{"formula": "6-layer MoS₂ slab in AbA CaC AbA BcB AbA BcB registry", "case": "stacking written from the bottom layer up, anion sites capitalized", "xc": "HSE06 on r2SCAN+rVV10 geometries", "remark": "not checked against measurements", "share of the valence band maximum on layer 6 from the bottom [%]": 5, "conduction band minimum relative to the vacuum above (at K) [eV]": -4.320, "share of the conduction band minimum on layer 1 from the bottom [%]": 0.00, "share of the conduction band minimum on layer 2 from the bottom [%]": 100, "share of the conduction band minimum on layer 3 from the bottom [%]": 0.00, "share of the conduction band minimum on layer 4 from the bottom [%]": 0.00}